Simulation summary

GeHfTe [P4/nmm] was studied in r2SCAN+rVV10, where its net moment equals 0.00 μB/atom.
AgAlI4 [Pnma] was studied in r2SCAN+rVV10, where its volume equals 38.2 Å³/atom.
the (010) Be2GeN4Si surface [Pc] was studied in r2SCAN, where its surface energy equals 2.28 J/m2.
Cr3SnC6SbTe2 [P3m1] was studied in r2SCAN, where its resistivity times mean free path equals 31.6 10⁻¹⁶ Ω m², its resistivity times mean free path, along the best axis equals 21.0 10⁻¹⁶ Ω m² and its spin polarisation of the current, negative for the minority spin equals 0.00 %.
GaNiSc2 [Fm-3m] was studied in r2SCAN, where its density equals 5.26 g/cm³, its energy above competing phases equals 52 meV/atom, its cohesive energy equals 4.44 eV/atom and its states at Fermi level equals 0.57 per eV per atom.
the (001) O6PaSr2Y surface [P21/c] was studied in r2SCAN, where its surface energy equals 1.06 J/m2.
N2SrZr [P63/mmc] was studied in r2SCAN, where its net moment equals 0.00 μB/atom.
Within HSE06, HfZrO4 [Cmmm] is found to have a calculated band gap of 5.30 eV.